Calculated properties

Mo-for-Ni substitution at the NiSi<sub>0.5</sub>Ge<sub>0.5</sub>(10-1)/Si<sub>0.5</sub>Ge<sub>0.5</sub>(111) interface, 1.88×10¹⁴ atoms/cm²; r2SCAN meta-GGA (remark: an idealized interface; this method failed its lab check); n-type Schottky barrier Φ<sub>Bn</sub>: 0.52 eV; hole barrier height: 0.08 eV
TaB<sub>2</sub>/β-Ga<sub>2</sub>O<sub>3</sub>(001) interface; r2SCAN with HSE06 band edges (remark: this method failed its lab check); electron Schottky barrier: 0.28 eV; hole Schottky barrier: 3.91 eV
CoSi/Ga<sub>2</sub>AsP(001) interface; r2SCAN meta-GGA; interface energy: 1.84 J m⁻²
hexagonal MoTe<sub>2</sub>(0001) on a tetragonal Ba<sub>4</sub>As<sub>2</sub>O(001) substrate; r2SCAN+rVV10; work of separation: 0.42 J m⁻²; shortest distance across the interface: 3.50 Å; interface dipole (ID): 1.11 eV